Calculated properties

formula & case & functional & remark & result \\
\hline
β-Si$_{3}$N$_{4}$(0001) termination carrying 6.0 NH$_{2}$ + 6.0 NH per nm² & surface N atom (bonded to H and Si, and to Si of the adsorbate; donating an H bond to N; 0.1 Å above the adsorbate-free surface's top heavy atom) beside the adsorbed product of the step N-SiH(NMe2)2* + H → N-Si(NMe2)2* + H2 (earlier: SiH(NMe2)3 binds at N-H and loses NMe2 as HNMe2), adsorbed at a surface density of 0.67 × 10¹⁴ per cm² & r²SCAN+rVV10 & the product may have lower forms & bonded N–H distance 1.02 Å; bonded N–Si distance 1.73 Å; N–Si bond length to the adsorbate 1.72 Å; donated H-bond length (H···N) 2.16 Å \\
bare TiN(100) & N atom (in C4H10N; bonded to H and C, and to Ti of the surface) of the adsorbed product of the step SiH2(NHtBu)2 → SiH2(NHtBu)* + NHtBu*, coverage 0.86 per nm² & r²SCAN+rVV10 & the program warned about the relaxation's electronic state; the product may have lower forms & bonded N–H distance 1.02 Å; bonded N–C distance 1.46 Å; N–Ti(surf) bond length 1.97 Å; height above the topmost non-hydrogen atom of the adsorbate-free surface 2.1 Å \\
low-cristobalite SiO$_{2}$(101) covered with NH$_{2}$ at an areal density of 4.9 nm⁻² & surface N atom (bonded to H and Si, and to Al of the adsorbate; level with the adsorbate-free surface's top heavy atom) beside the adsorbed product of the step N-H* + AlCl3 → N-AlCl2* + HCl, adsorbed at a surface density of 0.61 × 10¹⁴ per cm² & r²SCAN+rVV10 & one of several forms of this termination; the surface is metastable, as it has a lower form; the product may have lower forms & bonded N–H distance 1.01 Å; bonded N–Si distance 1.69 Å; N–Al bond length to the adsorbate 1.81 Å \\